Simulation summary

- N-Si2Ga dangling bond near the polar GaN/Si3N4 interfaces, 1.3 Å into the amorphous Si3N4 from interface 1, the Ga face, (0001), of GaN against Si3N4, total charge 0, reaction: N• + H2 → N-H + H: HSE (remark: one path at one site in one model; the start was held apart, and is no minimum; the H2 is bound to the site; the released atom ends up bonded, not free; a doubtful saddle; no saddle lies above both ends; not checked against measurements) activation barrier in the forward direction 0.00 eV
- a Si dangling bond (backed by two Si and one O) near the interface of HfO2/SiO2 on Si(001), 0.5 Å into the Si from interface 4, the lower (001) face of Si against SiO2, total charge 0, reaction: Si• + H2O → Si-OH + H: r2SCAN+rVV10 (remark: one path at one site in one model; the released atom ends up bonded, not free; not checked against measurements) activation barrier in the forward direction 1.42 eV, backward barrier 1.55 eV, reaction energy ΔEr (EFS − EIS) -0.13 eV